In₆Sb₃PAs₂ (No. 156) | LDA (remark: doubtful: the cell and its end members may not have kept one structure) | energy of mixing from In3P2As and In3Sb2As in the P3m1 structure: 18.07 meV/atom
In₆SbP₃As₂ (No. 156) | PBE (remark: doubtful: the cell and its end members may not have kept one structure) | energy of mixing from In3P2As and In3Sb2As in the P3m1 structure: 17.94 meV/atom